Calculated properties

DD-r2SCANH+SOC predicts that AlFe4VSi2 (space group #166) has a calculated smallest valence-to-conduction band gap at the same k-point of 0.978 eV. SCAN+rVV10 predicts that Nb2TaS6H3 (space group #8) (on the lattice of TaNb2Se6H3) has a calculated smallest valence-to-conduction band gap at the same k-point of 1.984 eV. HISS+SOC predicts that CdBePo2 (space group #31) has a calculated smallest valence-to-conduction band gap at the same k-point of 0.375 eV and a reciprocal of the direction-averaged inverse hole effective mass of 0.062 m_0. HSE06 gives Hg3BeS4 (space group #121) (+1% biaxial strain in the (001) plane, other dimensions held) a calculated smallest valence-to-conduction band gap at the same k-point of 1.343 eV and a ⟨σ∥⟩ (tension positive) of 1.408 GPa. AM05 predicts that Ba2AgAuO4 (space group C2/m) (+1.12% shear strain between [100] and [001]) has a calculated smallest valence-to-conduction band gap at the same k-point of 1.099 eV. HSE06@PBE predicts that NaYSe2 (space group R-3m) has a calculated smallest valence-to-conduction band gap at the same k-point of 3.808 eV. SCAN+rVV10 gives CdBeSSe (space group #26) a calculated smallest valence-to-conduction band gap at the same k-point of 2.409 eV. GW (G₀W₀@HSE06) gives ZrTi2Sr3O9 (space group #164) (-1.2% biaxial strain in the (0001) plane) a calculated smallest valence-to-conduction band gap at the same k-point of 4.505 eV.